Computed values

MnPd [P4/mmm], pressurized to 12 GPa
functional: rVV10
remark: not the ground state
⟨vF⟩: 4.911 10⁵ m/s
spin polarization near EF: -49.76 %
highest spin moment of any atom: 3.829 Bohr magnetons
experiment: MnPd (CuAuI type, P4/mmm) at ambient pressure: ordered moment 4.4 μB (for Mn, 298 K, neutron diffraction)

VRuCoCd [P4mm]
functional: PBEsol
remark: doubtful
⟨vF⟩: 2.415 10⁵ m/s

L12 VPt₃, biaxially strained by +1% in the (001) plane
functional: LDA (VWN)
remark: doubtful
⟨vF⟩: 2.456 10⁵ m/s

HgTe (mercury telluride) [P6₃/mmc], pressurized to 4 GPa
functional: revTPSS
⟨vF⟩: 3.755 10⁵ m/s

PdSe (palladium(II) selenide) [P6₃/mmc]
functional: r2SCAN
remark: doubtful
⟨vF⟩: 4.598 10⁵ m/s

VRh3 [Pm-3m], +1.6% biaxial strain in the (001) plane, other dimensions held
functional: PBEsol
⟨vF⟩: 4.702 10⁵ m/s
E_strained − E_unstrained: 13.02 meV atom⁻¹
avg. in-plane stress (+ = tension): 9.620 GPa

Nb₃Al (triniobium aluminide) [P4/mmm]
functional: r2SCAN
remark: doubtful
⟨vF⟩: 3.502 10⁵ m/s

SnSb₃ [Pmm2]
functional: HSE06
remark: doubtful
⟨vF⟩: 7.797 10⁵ m/s

AlB2-type BaGa2 [P6/mmm]
functional: r2SCAN
remark: doubtful
⟨vF⟩: 3.577 10⁵ m/s

Heusler CeAu₂In
functional: r2SCAN
remark: doubtful
⟨vF⟩: 4.881 10⁵ m/s

PtAg3 [Pm-3m]
functional: vdW-DF-cx
⟨vF⟩: 8.633 10⁵ m/s
Hill-averaged shear modulus GH: 39.96 GPa
E_VRH: 109.7 GPa
elastic tensor component C11: 165.9 GPa
elastic tensor component C12: 132.2 GPa
elastic tensor component C44: 70.29 GPa

WCo₂Ni [P4/mmm], [001] axis strained uniaxially by -1.2%
functional: r2SCAN+rVV10
⟨vF⟩: 2.405 10⁵ m/s